First-principles data

Crystal, System, Functional, Remark, Fermi contact hyperfine coupling of ¹⁹³Ir [MHz]
corundum (alumina), "iridium in an interstitial position, charge +2, spin 1/2, about Ci symmetry, nucleus: Ir with 6 O at 2.03 to 2.22 Å and 2 Al at 2.29 Å, part of the defect and with the most spin", DD-PBE0 on HSE06 geometries, "transition-metal guests' couplings missed their lab check; much of the isotropic part may be the PAW potential's error; the PAW potential made test molecules' isotropic parts too large; the orbital term is left out, and may be large; the isotropic part lacks core polarization", 15.3